Computed values

| crystal | symmetry | method | largest spin magnetic moment in an atom-centered sphere [μB] |
|---|---|---|---|
| Rb2Pt2RhS4 | Fmmm, #69 | r²SCAN+rVV10 | 0.57 |
| Rb4U3NbO12 | Im-3m | r²SCAN+U | 0.92 |